Computed values

[LAK on r2SCAN geometries] 4H-SiC (space group P6₃mc) in which Be replaces 2.78% of the C atoms (1.3×10²¹ cm⁻³), periodic array of neutral dopants, site beside 4 Si (quasi-cubic), at the undoped r2SCAN lattice, site symmetry 3m, no spin-orbit coupling (remark: not checked against measurements; another form is close in energy, and other methods may prefer it; the valence band edge is ill-defined): calculated mean energy of the second-lowest minority-spin Be p level in the gap (above the valence band edge) = 1.56 eV, calculated bottom of the second-lowest minority-spin Be p level in the gap (above the valence band edge) = 1.03 eV, calculated top of the second-lowest minority-spin Be p level in the gap (above the valence band edge) = 2.02 eV, filling of the second-lowest minority-spin Be p level in the gap = 2.0 %, share on Be of the second-lowest minority-spin Be p level in the gap = 26 %